DFT results

PBEsol run on hcp Ru [P63/mmc], Sn migration by the vacancy mechanism, path: the lowest for long-range travel, on Ru's site, paired with a vacancy of Ru (remark: a rival form or path lies close; this method missed its lab check) finished: lowest principal value of the migration dipole tensor, P_saddle − ⟨P_ground⟩ with the ground state averaged over its orientations (positive when it dilates the lattice) = -1.8 eV, intermediate principal value of the saddle-point elastic dipole tensor relative to the orientation-averaged ground state (positive = expansive) = 7.1 eV, ΔP_max, largest principal elastic dipole of the transition state after subtracting the orientation-averaged ground-state dipole (positive for dilatation of the crystal) = 12.1 eV
ωB97M-V/SMD//B3LYP-D4 run on second transition state in the aqueous oxidation of the Ge-Sn bond of Ge(OH)3-SnH3 (a cluster model of GeSn) by H2O2, 3 further explicit waters, etchant at 1 mol/L, multistep oxidation; at this point: Sn-O forms, Ge-Sn breaks, O-O breaks and 2 H transfers (remark: probably too high, as this functional overestimates saddles with a long O-O bond) finished: WBI of the Ge–Sn bond to the leaving group = 0.58, intrinsic atomic orbital (IAO) charge on the Ge center = 1.36 e, leaving Sn atom charge (IAO) = 0.64 e
ωB97X-D3(BJ) run on the gas-phase reaction CoCp(CO) + cyclo[NHSiH2NHSiH2] → CoH(cyclo[NSiH2NHSiH2])Cp(CO), second reactant: a molecular model of a silazane ring of two Si; surface modeled: silicon nitride (remark: a structure keeps a stray imaginary mode) finished: singlet TS entropy relative to isolated reactants (T = 298 K, p = 1 bar) = -187.4 J/(mol K), zero-point energy correction to the activation enthalpy from separated reactants (singlet pathway) = -3.0 kJ mol⁻¹
scalar-relativistic CCSD(T) run on single gas-phase pair of neutral Be and Sr atoms, lowest electronic state found, relative to the separated-atom limit (remark: not checked against measurements; less sure, as one determinant describes the pair poorly) finished: energy relative to the separated atoms at R = 2 Å = 3.251 eV, energy relative to the separated atoms at R = 2.6 Å = 0.887 eV, energy relative to the separated atoms at R = 2.8 Å = 0.449 eV, energy relative to the separated atoms at R = 3 Å = 0.202 eV
r2SCAN run on non-crystalline InGaZnO4, O atom (bonded to 2 In and 1 Ga; 3.69 Å from the defect) at interstitial H (charge +1; as a hydroxyl; nearest metals Ga at 2.5 Å, Zn at 2.5 Å, Zn at 2.7 Å, Ga at 2.7 Å and Ga at 2.8 Å) (remark: such values missed their lab check; a learned potential made the glass; includes a lasting rearrangement of the glass) finished: C_Q(¹⁷O) = 3.99 MHz, electric-field-gradient (EFG) asymmetry η = 0.08
harmonic transition-state theory on r²SCAN+rVV10//rev-vdW-DF2 run on decomposition of surface-bound NHN to surface-bound N2 and hydrogen adatom on Cu(111) (remark: the same calculation in rev-vdW-DF2 missed its lab check on barriers; the saddle is mainly another motion than the bond's breaking) finished: log10(k_f/s⁻¹) at 200 °C = 9.3, log10(k_f/s⁻¹) at 300 °C = 10.1, log10(k_f/s⁻¹) at 400 °C = 10.6, log10 of the site-normalized backward rate constant in s⁻¹ at unit coverages, 300 °C = -6.6
scalar-relativistic ωB97M-V run on single gas-phase pair of neutral Ga and Bi atoms, head-on approach along the lowest potential curve found, at the stated c.m. energy (remark: not checked against measurements) finished: r_min at 300 eV = 0.932 Å, r_min at 1000 eV = 0.690 Å, r_min at 3000 eV = 0.506 Å
r²SCAN ΔSCF on r²SCAN+rVV10 geometries run on p(2×1)-O/Mo(110) (0.5 ML, threefold hollow), C atom (bonded to H, 2 C and Ru; one of 5 alike) of intact adsorbed RuCpEt(CO)2, surface concentration Γ = 0.89 nm⁻² (remark: not checked against measurements) finished: core-level C 1s binding-energy shift (relative to C bonded to H, 2 C and Ru in gaseous RuCpEt(CO)2, after adding the adsorbate-free surface's work function) = -1.15 eV, initial-state part of the C 1s shift (relative to C bonded to H, 2 C and Ru in gaseous RuCpEt(CO)2, after adding the adsorbate-free surface's work function) = 0.72 eV, final-state (screening) part of the C 1s shift (relative to C bonded to H, 2 C and Ru in gaseous RuCpEt(CO)2, after adding the adsorbate-free surface's work function) = -1.87 eV
scalar-relativistic CCSD(T) run on single gas-phase pair of neutral Fe and Rb atoms, lowest electronic state found, relative to the separated-atom limit (remark: not checked against measurements) finished: energy relative to the separated atoms at R = 0.35 Å = 4370.7 eV, energy relative to the separated atoms at R = 0.4 Å = 2998.3 eV, energy relative to the separated atoms at R = 0.45 Å = 2142.0 eV, energy relative to the separated atoms at R = 0.5 Å = 1574.5 eV, energy relative to the separated atoms at R = 0.6 Å = 885.4 eV, energy relative to the separated atoms at R = 0.7 Å = 520.9 eV
TASK on r²SCAN geometries run on heavily doped SiGe (F-43m) with 3.7% substitution of Ge by B ([B] = 8.7×10²⁰ cm⁻³), ordered alloy, neutral dopants in a periodic supercell, undoped r2SCAN lattice parameters, without SOC (remark: the same calculation in HSE06 missed its lab check) finished: optical effective mass of the valence-band holes = 0.304 mₑ, Drude plasma frequency = 1.98 eV
ωB97X-D3(BJ) run on gaseous SF3Cl⁺, doublet, in loosely held pieces, cation of: chlorotrifluorosulfur finished: q_Hirshfeld(S) = 0.73 e, q_Hirshfeld per F atom = 0.05 e, q_Hirshfeld(Cl) = 0.13 e, Hirshfeld N_α − N_β for the S atom = 0.00, Hirshfeld spin population per F atom = 0.00, Hirshfeld N_α − N_β for the Cl atom = 1.00
r²SCAN ΔSCF run on monoclinic HfO2(010) slab contacted on both sides by TiN(001), with a surplus of 3.7 O atoms nm⁻², Ti atom (bonded to 5 N at 2.06 to 2.13 Å; 2.2 Å from the defect's centre; 2.1 Å into the electrode from the electrode's outer plane) at an N vacancy (4.2 Å into the electrode from the electrode's outer plane) in a stack (remark: atoms' shifts narrowly missed their lab check; one small model of the interface) finished: Ti 2p3/2 BE (vs. E_F, calibrated to one measured line) = 454.83 eV, ΔBE of Ti 2p (reference: mean line inside the electrode, defect absent) = -0.14 eV